Computed values

## OH-terminated α-quartz SiO<sub>2</sub>(0001) with 9.7 geminal OH groups per nm², ordered monolayer of the aminosilane C11H19NSi (O-H* + R-SiMe2(NMe2) → O-SiMe2R* + HNMe2, R = benzyl), 3.25 molecules per nm², 2 per cell
rev-vdW-DF2 results
remark: not checked against measurements
ΔE<sub>rxn</sub> per molecule (vs uncoated surface + gas, negative if favourable): -0.41 eV
area-normalised energy of reaction between the uncoated substrate and the vapour (negative when exothermic): -1.3 eV/nm²

## wurtzite aluminium nitride (space group P6<sub>3</sub>mc), Be<sub>Al</sub>–Zn<sub>Al</sub>, charge +1, spin 3/2, about Cs symmetry, nucleus: N with 1 Be at 1.77 Å, 2 Al at 1.92 Å and 1 Zn at 2.17 Å, 3.11 Å from the atom with the most spin
r²SCAN on HSE06 geometries results
remark: a lower, rearranged state exists; a state with opposed spins is lower; the ground state is unsure
¹⁴N NQCC: 5.14 MHz
net spin within the atom's Voronoi cell: 0.594 electrons